DFT results

MgZnO2 (Pmn21) by r2SCAN meta-GGA => mean atomic volume 12 Å3/atom
Co2AlGe2 (P-3m1), +1% (0001) biaxial strain by vdW-DF2 => mean atomic volume 15 Å3/atom
Ag2B2S3Se (C2) by PET-OMat-S (machine-learned potential) => shear modulus (VRH average) 24.18 GPa, polycrystalline Young's modulus (Hill) 66.16 GPa, Poisson's ratio (Voigt–Reuss–Hill average) 0.368, longitudinal wave speed cL in a polycrystal 4.799 km/s, transverse sound velocity vt of the polycrystalline aggregate 2.191 km/s, Debye temperature from elastic wave velocities 285.9 K
Sn5PbS2Se4 (C2/m) by DFT (PBEsol) => mean atomic volume 26 Å3/atom